{"formula": "Al1 Au1 Ca1", "sg": "P4/nmm, no. 129", "xc": "r2SCAN", "Au quadrupolar coupling constant C_Q (absolute value) [MHz]": 43.2, "highest zero-field quadrupole resonance frequency of the Au nuclei [MHz]": 21.6}
{"formula": "Co(0001)/α-cristobalite-structured SiO₂(111) interface", "xc": "r²SCAN+rVV10", "interfacial distance [Å]": 2.54}
{"formula": "Rh₂P(100) [Fm-3m]/NbAs(001) [I4₁md]", "xc": "r²SCAN+rVV10", "remark": "the work of separation and contact potential missed their lab checks", "work of separation [J/m^2]": 3.12, "contact potential difference V_CPD [eV]": 0.29}
{"formula": "Nb9Te8", "sg": "P1", "xc": "r2SCAN", "C12 [GPa]": 17.6, "C23 [GPa]": 28.6}
{"formula": "As2 Eu1 O8 Sr2", "sg": "R-3m, no. 166", "xc": "r²SCAN+U", "Curie temperature [K]": 0.44, "mean-field estimate of the ordering temperature [K]": 0.64, "paramagnetic Curie temperature θ_p [K]": 0.64, "magnon energy bandwidth [meV]": 0.069, "spin stiffness D [meV Å²]": 0.21, "magnetic exchange stiffness (A_ex) [pJ/m]": 0.00}
{"formula": "Mo3 S4 Te2", "sg": "P3m1, no. 156", "case": "electrons as charge carriers", "xc": "HSE06 with spin–orbit coupling", "peak thermoelectric power factor per relaxation time at 300 K [×10¹⁰ W/(m K² s)]": 1.6, "peak thermoelectric power factor per relaxation time at 600 K [×10¹⁰ W/(m K² s)]": 4.1, "peak thermoelectric power factor per relaxation time at 900 K [×10¹⁰ W/(m K² s)]": 6.1}
{"formula": "FeCu6Zn5", "sg": "Cmmm", "xc": "r²SCAN with spin–orbit coupling", "orbital magnetic moment of iron with spins along the b axis [μB]": 0.054, "m_L(Fe) with spins along the c direction [μB]": 0.055}
{"formula": "Co2Ni2Rh", "sg": "C2/m", "xc": "r²SCAN with spin–orbit coupling", "orbital magnetic moment of rhodium with spins along the b axis [μB]": 0.059, "orbital moment μ_L of Co for spins parallel to [1 0 0.94] [μB]": 0.087, "orbital moment μ_L of Ni for spins parallel to [1 0 0.94] [μB]": 0.051, "orbital moment μ_L of Rh for spins parallel to [1 0 0.94] [μB]": 0.056}
{"formula": "Ba3 Ir1 Mg1 O9 Ru1", "sg": "P-3m1, no. 164", "case": "193Ir Mössbauer spectroscopy", "xc": "r2SCAN", "Ir quadrupole splitting [mm/s]": -2.15, "EFG tensor eigenvalue V_zz for Ir [×10²¹ V/m²]": -13.7, "EFG asymmetry (Ir)": 0.28}
{"formula": "C₁₃H₁₃NO₆", "sg": "P-1, no. 2", "xc": "r²SCAN+rVV10 shifted to the HSE06 gap", "Abbe number": 7.4}
{"formula": "Ru2FeAl", "sg": "P4/mmm", "xc": "r²SCAN with spin–orbit coupling", "m_L(Ru) with spins along the c direction [μB]": -0.023}
{"formula": "Hf1 Mn2 Pt9", "sg": "P4/mmm, no. 123", "xc": "r2SCAN", "EFG tensor eigenvalue V_zz for Hf [×10²¹ V/m²]": -2.24, "Hf quadrupolar coupling constant C_Q (absolute value) [MHz]": 182, "highest zero-field quadrupole resonance frequency of the Hf nuclei [MHz]": 39.0}